With r2SCAN, we obtain for Sc2Au2Sn in P4/mbm, #127 a K_0 of 105 GPa.
With r2SCAN, we obtain for PbZr7O16 in P1, #1 a K_0 of 181 GPa.
With r2SCAN, we obtain for Li2BaPt3 in P6/mmm a K_0 of 94 GPa.
With r2SCAN, we obtain for Ti5CuSb3 in P63/mcm a K_0 of 129 GPa.
Calculations on Mn2Ni5Si in Pbam, #55 with r2SCAN yield a K_0 of 190 GPa.
Calculations on Bi7MoSi8O28 in P1 with r2SCAN yield a K_0 of 94 GPa.
Calculations on CaIn in I4/mmm, #139 with r2SCAN yield a K_0 of 38 GPa.
With r2SCAN, we obtain for NaCu9Ge4 in I4/mcm, #140 a K_0 of 114 GPa.